Computed values

formula, case, functional, direction-averaged clamped-strain static permittivity, smallest principal component of the clamped static dielectric tensor, second-largest principal static permittivity at constant strain, maximum principal value of the clamped static dielectric tensor (constant strain)
S-doped monoclinic HfO₂ (P21/c) with S on 3.12% of anion sites, "relaxed lattice, Hf₃₂O₆₂S₂ simulation cell", r2SCAN+rVV10, 18.4, 15.3, 19.1, 20.8